Calculated properties

hybrid DFT (HSE06) predicts that the Au_{Ag} defect (next to 8 Ag and 4 Cu) in CuAg4 in I4/mmm (1 out of 20) has a density of states within about 0.4 eV of the Fermi level of 0.227 states/eV per atom.
r2SCAN+SOC gives GaTi2C in R-3m a density of states within about 0.4 eV of the Fermi level of 0.361 states/eV per atom.